AlCuTe2 [I-42d], gap: HSE06, wavelength: 1550, thickness: 500 by r2SCAN with independent particles and HSE06's gap, at 1550 nm => real part of the refractive index at 1550 nm (provided the direct gap exceeds the photon energy) 2.847, double refraction at 1550 nm (if that is longer than the direct-gap wavelength) 0.014